Calculated properties

crystal; symmetry; case; method; result
tetragonal YSe2; P4/nmm; -; PBEsol+SOC; near-Fermi-level density of states (DOS, window half-width ≈ 0.2 eV) 0.162 states/eV per atom
monoclinic AgCu2Al; Pm; -1.2% axial strain in the [010] direction; EAM (force field); V/N 14.6 A^3/atom